Calculated properties

r2SCAN+rVV10 run on diamond(111), with one H on each top C atom, after adsorbing 1.1 HF per nm², periodic surface cell, 0.88 nm² in area (remark: a rebuilt layer, which a real surface needn't reach; from a provisional projection; this coverage is unstable against its neighbours, or a lower structure was missed) finished: ICOHP(H-C), mean for added H bonded to 1 C = -10.28 eV, avg. H-C bond order from ICOBI, added H on 1 C = 0.85